DFT results

LaScHfPt2 in I-4m2, tetragonal, Zr_Hf, x_Zr = 20% by r2SCAN+SOC -> DOS near EF (about ±0.4 eV) 0.825 states/eV per atom
In3NSb2 in I-4m2, tetragonal by HSE06 -> DOS near EF (about ±0.4 eV) 0.129 states/eV per atom
TaNb4Cu4Si4 in I4/m, tetragonal by r2SCAN-L -> DOS near EF (about ±0.4 eV) 0.326 states/eV per atom
VNiSi in Pnma by BEEF-vdW -> DOS near EF (about ±0.4 eV) 0.794 states/eV per atom
C40 TiSi2 in P6222, Ta substituting for Ti, 16.7% Ta by LDA -> DOS near EF (about ±0.4 eV) 0.363 states/eV per atom
HfZrTa2Te8 in P-3m1, trigonal, Te_i⁰, 36 atoms/cell by rVV10 (remark: doubtful: the cells may differ in a second way, such as a distortion that only some of them made, so their differences needn't come from the stated change) -> DOS near EF (about ±0.4 eV) 0.471 states/eV per atom
NbRhCo2 in P4/mmm, tetragonal, v_Rh⁰, 32 atoms/cell by r2SCAN -> DOS near EF (about ±0.4 eV) 0.856 states/eV per atom
ScTi2Al4 in I4/mmm, tetragonal by HSE06 -> DOS near EF (about ±0.4 eV) 0.622 states/eV per atom
MAX-phase niobium gallium carbide, Br_C, 1/8 substitution by r2SCAN+SOC -> DOS near EF (about ±0.4 eV) 0.444 states/eV per atom
MgGa in P-6m2, hexagonal by PBEsol -> DOS near EF (about ±0.4 eV) 0.357 states/eV per atom
Hf3C2Sb in P6_3/mmc, hexagonal, Hf_i⁰, 36 atoms/cell by PBEsol -> DOS near EF (about ±0.4 eV) 0.354 states/eV per atom
FeCoHfSi2 in I-4m2, tetragonal, Au_Co, 1/5 substitution by optPBE-vdW -> DOS near EF (about ±0.4 eV) 0.519 states/eV per atom